Computed values

When Ag incorporated on the Pt sublattice (next to 2 Au and 10 Pt) in Au1 Pt3 [Cmmm] (doped with 4.17% silver) is calculated with PBEsol, the DOS within ~0.4 eV of EF is 1.041 states/eV per atom.
When Al1 As2 Ga2 Sb1 [P3m1] is calculated with PET-OMat-S (machine-learned potential), the formation energy from the elements is -0.28 eV/atom.
We ran PBE+D3(BJ) on a two-dimensional (2D) nanosheet of S1 Se1 Ti1 [P3m1] (2L) (remark: doubtful) and found that its WF is 5.53 eV.
We ran vdW-DF2 on Pd1 S3 Se3 Ta2 [Cm] and found that its DOS within ~0.2 eV of EF is 0.158 states/eV per atom.